Computed values

| compound | symmetry | system | functional | remark | E_form [eV] |
|---|---|---|---|---|---|
| YAu4Sn | #123 | V_Y^{0}, 24-atom cell, from the pure elements | hybrid DFT (HSE06) | doubtful: it includes the strain energy of another functional's geometry | 3.88 |
| Sc3TlB | Pm-3m | neutral Tl-on-Sc antisite, 35-atom cell, from the pure elements | DFT-PBEsol | - | 0.91 |